{"formula": "B dopant in a void of the amorphous Ti0.33(Si,Ge)0.67 contact layer on Si0.5Ge0.5 (sample 3, site 1, no neighboring atoms)", "xc": "PET-MAD (a learned potential, unrelaxed)", "segregation energy with respect to a bulk site [eV]": 2.36}